Computed values

LDA run on ordered In0.75Al0.25P (R3m, no. 160) (remark: doubtful: it includes the strain energy of another functional's geometry) finished: formation energy = -0.29 eV/atom
PBEsol run on Pt4Zr3Sb4 (I-42m, no. 121) finished: formation energy = -0.89 eV/atom